| Compound | Case | Method | Remark | Result |
|---|---|---|---|---|
| wurtzite Al0.75Y0.25N(0001) capacitor with Hf(0001) electrodes under short-circuit boundary conditions | 8 cation planes across the film, ordered cation sublattice with zigzag chains of the minority species, film's in-plane lattice imposed on hcp Hf, no domain walls | LDA on r2SCAN+rVV10 geometries | the same calculation in HSE06 missed its lab check; the electrode is strained by up to 5.0%; an interface reacted; a band edge may be pinned at the Fermi level | electron barrier (interface that the polarization points away from) 0.21 eV; electron barrier (interface that the polarization points toward) 0.76 eV; hole barrier (interface that the polarization points away from) 2.58 eV; hole barrier (interface that the polarization points toward) 2.03 eV |
| TaN(111)(Ta-terminated)/HfO2(001)/TaN(111)(Ta-terminated) supercell in short circuit, with HfO2 in the monoclinic P21/c phase | 8 cation planes thick, clamped to the polar phase's lattice, twofold axis a along the polar phase's long axis, rock-salt TaN strained to fit the film, abrupt single-domain model | RPBE on r2SCAN+rVV10 geometries | the same calculation in HSE06 missed its lab check | electron barrier (mean of both interfaces) 0.60 eV; hole barrier (mean of both interfaces) 3.62 eV |
| ferroelectric o-phase (Pca21) Hf0.5Zr0.5O2 (001) layer between two grounded Ti-terminated TiN (111) contacts | 8 cation planes thick, ordered alloy, rock-salt TiN strained to fit the film, abrupt single-domain model, polarization counted from cubic fluorite, with Ta in place of all the outermost cations and 1/2 O added for each outermost cation at its top interface, polarized toward the top interface | HSE06 band edges on the r2SCAN+rVV10 line-up | this method missed its lab check | electron barrier (interface that the polarization points away from) 1.35 eV; electron barrier (interface that the polarization points toward) 1.59 eV; hole barrier (interface that the polarization points away from) 4.42 eV; hole barrier (interface that the polarization points toward) 4.18 eV |
| ferroelectric o-phase (Pca21) ZrO2 (001) layer between two grounded Ti-terminated TiN (111) contacts | 8 cation planes thick, rock-salt TiN strained to fit the film, abrupt single-domain model, polarization counted from cubic fluorite, with 1 O removed for each outermost cation at its top interface, polarized toward the top interface | HSE06 band edges on the r2SCAN+rVV10 line-up | this method missed its lab check; a band edge is near the Fermi level in r2SCAN+rVV10, so carriers may spill into the film; electrons in the film probably pin an interface's barrier; the film became distorted at an interface | electron barrier (interface that the polarization points away from) 1.27 eV; electron barrier (interface that the polarization points toward) 0.55 eV; hole barrier (interface that the polarization points away from) 4.29 eV; hole barrier (interface that the polarization points toward) 5.01 eV |
| a shorted capacitor of wurtzite GaN (0001) between RuO2-ended SrRuO3(001) electrodes | 8 cation planes thick, cubic perovskite SrRuO3 strained to fit the film, single domain | HSE06 band edges on the r2SCAN+rVV10 line-up | this method missed its lab check; an electrode reconstructed; an interface reacted; in GaN, electron barriers came out too high and hole barriers too low | electron barrier (interface that the polarization points away from) 2.01 eV; electron barrier (interface that the polarization points toward) 0.78 eV; hole barrier (interface that the polarization points away from) 1.26 eV; hole barrier (interface that the polarization points toward) 2.49 eV |
| short-circuited W(110)/HfO2(001)/W(110) capacitor with a polar Pca2_1 film | 8 cation planes thick, bcc W strained to fit the film, abrupt single-domain model, polarization counted from cubic fluorite, with 1/2 N added for each outermost cation at its top interface, polarized toward the top interface | r2SCAN+rVV10 | the same calculation in HSE06 missed its lab check | electron barrier (interface that the polarization points away from) 1.80 eV; electron barrier (interface that the polarization points toward) 1.98 eV; hole barrier (interface that the polarization points away from) 3.18 eV; hole barrier (interface that the polarization points toward) 3.00 eV |
| short-circuited Mo(110)/wurtzite Al0.67Sc0.33N(0001)/Mo(110) capacitor | 8 cation planes thick, ordered alloy with zigzag chains of the rarer cation, bcc Mo strained to fit the film, single domain, with Si in place of all the outermost cations at its top interface, polarized toward the top interface | r2SCAN+rVV10 | the same calculation in HSE06 missed its lab check | electron barrier (interface that the polarization points away from) 1.03 eV; electron barrier (interface that the polarization points toward) 2.05 eV; hole barrier (interface that the polarization points away from) 2.35 eV; hole barrier (interface that the polarization points toward) 1.33 eV |
| a shorted capacitor of tetragonal (P4mm) PbZr0.5Ti0.5O3 (001) between Cr(001) electrodes | 16 cation planes thick, ending in (Zr,Ti)O2 below and PbO above, ordered alloy, bcc Cr strained to fit the film, abrupt single-domain model, polarized toward the top interface | r2SCAN+rVV10 | the same calculation in HSE06 missed its lab check; sensitive to spin | electron barrier (interface that the polarization points away from) 0.52 eV; electron barrier (interface that the polarization points toward) 0.36 eV; hole barrier (interface that the polarization points away from) 2.29 eV; hole barrier (interface that the polarization points toward) 2.45 eV |